{"compound": "CsKCl2", "space_group": "P4/mmm", "method": "DFT-PBE", "remark": "doubtful: the cell and its end members may not have kept one structure", "energy of mixing from CsCl and KCl in the Pm-3m structure [meV/atom]": 30.51}